Crystal & Space group & Case & measured & Functional & Result \\
\hline
ordered AgAlTe$_{0.5}$S$_{1.5}$ & C2 & - & - & DFT-r2SCAN & volumetric mass density 4.39 g/cm^3; energy above the convex hull of competing phases 49 meV/atom; cohesive energy (E$_{coh}$) 3.77 eV/atom \\
Mn$_2$TaSe$_6$ & C2/m & - & - & r²SCAN+rVV10 & volumetric mass density 6.44 g/cm^3; energy above the convex hull of competing phases 25 meV/atom; cohesive energy (E$_{coh}$) 4.25 eV/atom; DOS at the Fermi level 0.35 per eV per atom \\
SrAs$_2$P & C2/m & - & - & r²SCAN+rVV10 & volumetric mass density 4.64 g/cm^3; energy above the convex hull of competing phases 11 meV/atom; cohesive energy (E$_{coh}$) 3.66 eV/atom; DOS at the Fermi level 0.02 per eV per atom \\
ordered Cd$_{0.75}$Zn$_{0.25}$Te & I$\bar{4}$2m & - & - & r²SCAN+rVV10 & volumetric mass density 5.77 g/cm^3; energy above the convex hull of competing phases 4 meV/atom; cohesive energy (E$_{coh}$) 2.48 eV/atom \\
BiInO$_4$ & P2$_1$/c & - & - & DFT-r2SCAN & volumetric mass density 8.00 g/cm^3; cohesive energy (E$_{coh}$) 3.98 eV/atom \\
CrHf7O16 & P1 & - & - & r²SCAN0 & volumetric mass density 9.61 g/cm^3; energy above the convex hull of competing phases 62 meV/atom \\
Ba$_2$BN$_2$Br & R$\bar{3}$m & - & - & r²SCAN+rVV10 & volumetric mass density 4.34 g/cm^3; energy above the convex hull of competing phases -25 meV/atom; cohesive energy (E$_{coh}$) 5.25 eV/atom \\
ordered Mg$_{0.75}$Hg$_{0.25}$Te & I$\bar{4}$2m & - & - & r²SCAN+rVV10 & volumetric mass density 4.83 g/cm^3; energy above the convex hull of competing phases 10 meV/atom; cohesive energy (E$_{coh}$) 2.83 eV/atom \\
Hf3Be2B4 & C2/m & - & - & DFT-r2SCAN & volumetric mass density 10.27 g/cm^3; energy above the convex hull of competing phases 16 meV/atom; cohesive energy (E$_{coh}$) 6.52 eV/atom; DOS at the Fermi level 0.26 per eV per atom \\
Sr (strontium) & Im$\bar{3}$m & - & density = 2.52 g/cm³ (γ, bcc, high-temperature phase, actual measurement temperature unclear); Sr (Fm-3m): cohesive energy = 164 kJ/mol, or 1.7 eV per atom (0 K) & r²SCAN+rVV10 & volumetric mass density 2.67 g/cm^3; energy above the convex hull of competing phases 25 meV/atom; cohesive energy (E$_{coh}$) 1.93 eV/atom; DOS at the Fermi level 1.27 per eV per atom \\
Ca$_2$Sn$_2$O$_5$Cl$_2$ & I4/mmm & - & - & r²SCAN+rVV10 & volumetric mass density 4.28 g/cm^3; energy above the convex hull of competing phases 80 meV/atom; cohesive energy (E$_{coh}$) 4.93 eV/atom \\
ordered GeTe$_{0.5}$S$_{0.5}$ & R3m & - & - & r²SCAN+rVV10 & volumetric mass density 5.33 g/cm^3; energy above the convex hull of competing phases 100 meV/atom; cohesive energy (E$_{coh}$) 3.51 eV/atom \\
MnPt$_5$Ge & P4/mmm & - & - & DFT-r2SCAN & volumetric mass density 16.66 g/cm^3; energy above the convex hull of competing phases 0 meV/atom; cohesive energy (E$_{coh}$) 5.55 eV/atom; DOS at the Fermi level 0.54 per eV per atom \\
La$_2$ZnO$_4$ & Pnma & - & - & DFT-r2SCAN & volumetric mass density 5.61 g/cm^3; energy above the convex hull of competing phases 37 meV/atom; cohesive energy (E$_{coh}$) 6.02 eV/atom \\
Zn$_{16}$TiW$_7$O$_{32}$ & P1 & NSP calculation & - & r²SCAN+U & volumetric mass density 6.39 g/cm^3 \\
SrLaMgSbO$_6$ & Pc & - & - & DFT-r2SCAN & volumetric mass density 6.14 g/cm^3; cohesive energy (E$_{coh}$) 5.57 eV/atom \\
Ag16Ge7SiO24 & P1 & - & - & DFT-HSE06 & volumetric mass density 6.28 g/cm^3; energy above the convex hull of competing phases 12 meV/atom \\
BaLaCuSe$_3$ & Pnma & - & - & DFT-r2SCAN & volumetric mass density 5.67 g/cm^3; energy above the convex hull of competing phases -50 meV/atom; cohesive energy (E$_{coh}$) 4.79 eV/atom \\
Ca7Pt24SnO48 & Cmmm & - & - & DFT-r2SCAN & volumetric mass density 10.18 g/cm^3; energy above the convex hull of competing phases 24 meV/atom; cohesive energy (E$_{coh}$) 4.81 eV/atom; DOS at the Fermi level 0.20 per eV per atom \\
Ti$_3$SnO & Cmcm & - & - & DFT-r2SCAN & volumetric mass density 6.24 g/cm^3; energy above the convex hull of competing phases 59 meV/atom; cohesive energy (E$_{coh}$) 5.34 eV/atom; DOS at the Fermi level 0.69 per eV per atom \\
GdNi$_2$Ga & Pmma & - & - & r²SCAN+rVV10 & volumetric mass density 8.92 g/cm^3; energy above the convex hull of competing phases 1 meV/atom; cohesive energy (E$_{coh}$) 4.82 eV/atom; DOS at the Fermi level 0.49 per eV per atom \\
LiMg$_3$Rh$_2$ & Fd$\bar{3}$m & - & - & DFT-r2SCAN & volumetric mass density 4.87 g/cm^3; energy above the convex hull of competing phases 95 meV/atom; cohesive energy (E$_{coh}$) 3.26 eV/atom; DOS at the Fermi level 0.31 per eV per atom \\
Ni$_3$GaSn$_2$ & P6/mmm & - & - & DFT-r2SCAN & volumetric mass density 8.29 g/cm^3; energy above the convex hull of competing phases 41 meV/atom; cohesive energy (E$_{coh}$) 4.10 eV/atom; DOS at the Fermi level 0.44 per eV per atom \\
Ca2Pt3Ga & R-3m & - & - & DFT-r2SCAN & volumetric mass density 11.00 g/cm^3; energy above the convex hull of competing phases -19 meV/atom; cohesive energy (E$_{coh}$) 5.06 eV/atom; DOS at the Fermi level 0.38 per eV per atom \\
K$_2$HgGeS$_4$ & I$\bar{4}$2m & - & - & r²SCAN+rVV10 & volumetric mass density 4.12 g/cm^3; energy above the convex hull of competing phases 4 meV/atom; cohesive energy (E$_{coh}$) 3.26 eV/atom \\
ordered Hg$_{0.2}$Cd$_{0.8}$S & R3m & - & Hg0.2Cd0.8S (phase not stated): density = 5.492 g/cm³ (orthorhombic, X-ray density from lattice parameters) & DFT-r2SCAN & volumetric mass density 5.28 g/cm^3; energy above the convex hull of competing phases 10 meV/atom; cohesive energy (E$_{coh}$) 2.64 eV/atom \\
DyAsO$_4$ (dysprosium arsenate) & I4$_1$/amd & - & - & r²SCAN+rVV10 & volumetric mass density 6.46 g/cm^3; energy above the convex hull of competing phases 10 meV/atom \\
Ni3Ir2 & I4/mmm & - & - & DFT-r2SCAN & volumetric mass density 15.36 g/cm^3; energy above the convex hull of competing phases 84 meV/atom; cohesive energy (E$_{coh}$) 5.57 eV/atom; DOS at the Fermi level 1.22 per eV per atom \\
calcite-type InBO3 & R-3c & - & - & DFT-r2SCAN & volumetric mass density 5.50 g/cm^3; energy above the convex hull of competing phases -90 meV/atom; cohesive energy (E$_{coh}$) 5.68 eV/atom \\
Hf9Mo4B & P63/mmc & - & - & DFT-r2SCAN & volumetric mass density 12.45 g/cm^3; energy above the convex hull of competing phases -8 meV/atom; cohesive energy (E$_{coh}$) 6.38 eV/atom; DOS at the Fermi level 0.57 per eV per atom \\
ternary skutterudite Rh$_2$Ge$_3$Se$_3$ & R$\bar{3}$ & - & RhGe1.5Se1.5 (alloy, skutterudite-type, ordered anions, R-3): density = 7.03 g/cm³ (298 K, X-ray density) & r²SCAN+rVV10 & volumetric mass density 7.00 g/cm^3; energy above the convex hull of competing phases -49 meV/atom; cohesive energy (E$_{coh}$) 4.55 eV/atom \\
Mg$_2$Ni$_4$C & I4$_1$/amd & - & - & DFT-r2SCAN & volumetric mass density 6.05 g/cm^3; energy above the convex hull of competing phases 40 meV/atom; cohesive energy (E$_{coh}$) 4.36 eV/atom; DOS at the Fermi level 0.53 per eV per atom \\